First-principles data

- α-quartz SiO₂, Sn substitutional on Si complexed with a B substitutional on Si, charge-state-specific ground-state geometry: r²SCAN (remark: not checked against measurements) relaxation volume of the defect with charge -1, electron chemical potential at the VBM 0.0 Å3, relaxation volume in charge state -1 with the Fermi level at the conduction band minimum -14.9 Å3, change in formation energy per unit tensile biaxial strain in the (001) plane for charge state -1 with the Fermi level at the valence band maximum -15 meV/%, minimum ∂E_form/∂ε over orientations, uniaxial tension along [100] with lateral relaxation, charge state -1, Fermi level at E_v -32 meV/%, maximum strain derivative of the defect formation energy over orientations, uniaxial tension along [100], charge state -1, Fermi level at the VBM 37 meV/%
- wurtzite ZnO [P6₃mc, No. 186], Se substitutional on O, charge-state-specific ground-state geometry: HSEsol (remark: not checked against measurements) defect relaxation volume for q = 0 15.2 Å3, strain derivative of the formation energy in charge state 0 under tensile biaxial strain in the (001) plane -143 meV/%, dE_f/dε (uniaxial stress ∥ [100], tensile ε > 0, q = 0) -39 meV/%
- rhombohedral LaAlO3 [R-3c], N on O's site next to a vacancy of O, in its lowest form at each charge: r²SCAN (remark: rough, as the host's stress is far from linear; not checked against measurements) relaxation volume of the defect with charge +1, electron chemical potential at the VBM 1.4 Å3, relaxation volume in charge state +1 with the Fermi level at the conduction band minimum 0.5 Å3, change in formation energy per unit tensile biaxial strain in the (001) plane for charge state +1 with the Fermi level at the valence band maximum 2 meV/%, minimum ∂E_form/∂ε over orientations, uniaxial tension along [100] with lateral relaxation, charge state +1, Fermi level at E_v -60 meV/%, maximum strain derivative of the defect formation energy over orientations, uniaxial tension along [100], charge state +1, Fermi level at the VBM 37 meV/%
- rock-salt MgO, Ti substitutional on Mg complexed with a Li substitutional on Mg, charge-state-specific ground-state geometry: HSE06 (remark: not checked against measurements) relaxation volume of the defect with charge +1, electron chemical potential at the VBM -0.2 Å3, relaxation volume in charge state +1 with the Fermi level at the conduction band minimum 10.2 Å3, minimum dE_f/dε over defect orientations for biaxial tensile strain in the (001) plane, q = +1, E_F at the VBM -3 meV/%, biaxial strain coefficient of the defect formation energy ((001) plane, tensile positive), highest value over all orientations, charge state +1, Fermi energy at the valence-band edge 13 meV/%, minimum ∂E_form/∂ε over orientations, uniaxial tension along [110] with lateral relaxation, charge state +1, Fermi level at E_v -1 meV/%, maximum strain derivative of the defect formation energy over orientations, uniaxial tension along [110], charge state +1, Fermi level at the VBM 11 meV/%
- ZrHfO₄ [Pc, No. 7], La substitutional on Zr complexed with a La substitutional on Hf, chemically ordered alloy, most stable configuration at every charge state: r²SCAN (remark: the pair may not be bound; not checked against measurements) relaxation volume of the defect with charge -2, electron chemical potential at the VBM 29.6 Å3, relaxation volume in charge state -2 with the Fermi level at the conduction band minimum 25.4 Å3, change in formation energy per unit tensile biaxial strain in the (001) plane for charge state -2 with the Fermi level at the valence band maximum -484 meV/%, strain derivative of the defect formation energy under uniaxial tension along [100], charge state -2, Fermi level at the VBM -107 meV/%
- zinc-blende GaAs [F-43m, No. 216], As-site vacancy complexed with a Be substitutional on Ga, charge-state-specific ground-state geometry: DD-r2SCAN defect relaxation volume for q = 0 -18.4 Å3, minimum dE_f/dε over defect orientations for biaxial tensile strain in the (001) plane, charge state 0 69 meV/%, maximum dE_f/dε over defect orientations for biaxial tensile strain in the (001) plane, charge state 0 157 meV/%, rate of change of the formation energy with uniaxial-stress tensile strain along [110], q = 0, lowest value over orientations 12 meV/%, strain derivative of the defect formation energy for uniaxial stress along [110] (tensile strain positive), charge state 0, maximum over defect orientations 142 meV/%
- baddeleyite-type HfO₂, H interstitial complexed with a Nb substitutional on Hf, charge-state-specific ground-state geometry: DD-r2SCAN (remark: not checked against measurements) defect relaxation volume for q = 0 -1.8 Å3, strain derivative of the formation energy in charge state 0 under tensile biaxial strain in the (001) plane -22 meV/%, dE_f/dε (uniaxial stress ∥ [100], tensile ε > 0, q = 0) 6 meV/%
- Si-I, Si vacancy complexed with substitutional Au, charge-state-specific ground-state geometry: DD-r2SCAN relaxation volume of the defect with charge -1, electron chemical potential at the VBM -32.1 Å3, relaxation volume in charge state -1 with the Fermi level at the conduction band minimum -29.4 Å3, change in formation energy per unit tensile biaxial strain in the (001) plane for charge state -1 with the Fermi level at the valence band maximum 251 meV/%, minimum ∂E_form/∂ε over orientations, uniaxial tension along [110] with lateral relaxation, charge state -1, Fermi level at E_v 53 meV/%, maximum strain derivative of the defect formation energy over orientations, uniaxial tension along [110], charge state -1, Fermi level at the VBM 182 meV/%